First-principles data

[PBEsol] Cs3Cu8Se6 (C2/m), ε_biax = +1% in the (001) plane: calculated band-gap energy = 0.00 eV
[PBE] PtNi3GeSi3 (Pm): unit cell dimension a = 5.340 angstrom, lattice constant b = 3.455 angstrom, unit-cell parameter c = 5.833 angstrom, density ρ = 8.149 g/cm3, average nearest-neighbor distance ⟨d_NN⟩ = 2.343 angstrom, lattice angle β of the conventional cell = 90.31 degrees
[PBEsol] LaTiNO2 (I212121) (remark: doubtful): reciprocal of the direction-averaged inverse hole effective mass = 0.857 mₑ
[r2SCAN] NiMo2 (I4/mmm), on the lattice of TiMo2: near-Fermi-level density of states (DOS, window half-width ≈ 0.2 eV) = 1.478 states/eV per atom